NaCaBi2 [P4/mmm, #123], (100) surface plane by DFT-r2SCAN => γ_surf 0.41 J m-2
Sc6As2S [P-62m, #189], (11-21) surface plane by DFT-r2SCAN => γ_surf 1.12 J m-2
MgRuGe [Pnma], (001) surface by r2SCAN+rVV10 => γ_surf 1.63 J m-2
SbAsSe3 [Pnma], (001) surface by DFT-r2SCAN => γ_surf 0.07 J m-2
TiS [P-6m2, #187], (11-22) surface plane by DFT-r2SCAN => γ_surf 1.62 J m-2
K2MgSnTe4 [I-42m, #121], (110) surface plane by r2SCAN+rVV10 (remark: may be polar) => γ_surf 0.72 J m-2
Cu2Al2TeSe3 [C2, #5], (001) surface plane by DFT-r2SCAN => γ_surf 0.42 J m-2
Lu15Bi16ReO48 [P1, #1], (10-1) surface plane by DFT-r2SCAN (remark: may be polar) => γ_surf 0.76 J m-2
LaNi [Cmcm, #63], (010) surface plane, no spin by r2SCAN+rVV10 => γ_surf 0.78 J m-2
Ag3P11 [Cm, #8], (11-1) surface plane by DFT-r2SCAN (remark: may be polar) => γ_surf 0.49 J m-2
ScRh4Si2 [Pnma, #62], (001) surface plane by DFT-r2SCAN => γ_surf 2.02 J m-2
Sc2PdIn [P4/mmm, #123], (102) surface plane by DFT-r2SCAN => γ_surf 1.12 J m-2
Zn18IrW17N36 [P1, #1], (001) surface plane by DFT-r2SCAN => γ_surf 1.40 J m-2
BaPd3Bi2 [C2/m, #12], (40-1) surface plane by DFT-r2SCAN => γ_surf 0.73 J m-2
Fe6AlGe [P4/mmm, #123], (001) surface plane by DFT-r2SCAN => γ_surf 1.95 J m-2
Ba2ThO4 [Pbca], (001) surface by DFT-r2SCAN => γ_surf 0.57 J m-2